crystal & symmetry & functional & result \\
\hline
Ni3 Pt1 Si4 U2 & P$\bar{4}$m2, #115 & DFT (r2SCAN) & average Bader volume of U 19.4 Å3; average Bader volume of Ni 13.6 Å3; average Bader volume of Pt 21.3 Å3; average Bader volume of Si 13.4 Å3 \\
C13H15Cl2NO & P21 & r2SCAN+rVV10 & average Bader volume of C 9.5 Å3; average Bader volume of H 6.2 Å3; average Bader volume of O 17.9 Å3; average Bader volume of N 13.4 Å3; average Bader volume of Cl 28.7 Å3 \\
ZrAl2Si & I-4m2 & DFT (r2SCAN) & average Bader volume of Zr 15.4 Å3; average Bader volume of Al 13.5 Å3; average Bader volume of Si 23.3 Å3 \\
P2 Rh5 Sc2 & P4/mmm, #123 & DFT (r2SCAN) & average Bader volume of Sc 10.2 Å3; average Bader volume of Rh 17.2 Å3; average Bader volume of P 13.6 Å3 \\
Co1 F4 Na2 & Pbam, #55 & r2SCAN+U & average Bader volume of Na 8.0 Å3; average Bader volume of Co 9.4 Å3; average Bader volume of F 14.6 Å3 \\
As1 Cl2 F6 Rb3 & C2/m, #12 & DFT (r2SCAN) & average Bader volume of Rb 28.5 Å3; average Bader volume of As 5.1 Å3; average Bader volume of Cl 38.6 Å3; average Bader volume of F 16.7 Å3 \\
C32H32N2O4S4 & P-1 & r2SCAN+rVV10 & average Bader volume of C 9.2 Å3; average Bader volume of H 6.7 Å3; average Bader volume of O 18.6 Å3; average Bader volume of N 11.5 Å3; average Bader volume of S 24.5 Å3 \\
Ca3 La3 Sn4 & Amm2, #38 & DFT (r2SCAN) & average Bader volume of Ca 17.3 Å3; average Bader volume of La 32.2 Å3; average Bader volume of Sn 44.1 Å3 \\
MgAg2Ge & P4/mmm & DFT (r2SCAN) & average Bader volume of Mg 6.0 Å3; average Bader volume of Ag 20.7 Å3; average Bader volume of Ge 22.7 Å3 \\
Mg1 Ti2 Zr1 & P4mm, #99 & DFT (r2SCAN) & average Bader volume of Mg 10.1 Å3; average Bader volume of Zr 28.4 Å3; average Bader volume of Ti 20.8 Å3 \\
As2 Ba3 S8 & R$\bar{3}$m, #166 & r2SCAN+rVV10 & average Bader volume of Ba 26.9 Å3; average Bader volume of As 13.7 Å3; average Bader volume of S 29.2 Å3 \\
In2 K2 Se3 & C2/m, #12 & r2SCAN+rVV10 & average Bader volume of K 22.0 Å3; average Bader volume of In 25.6 Å3; average Bader volume of Se 40.4 Å3 \\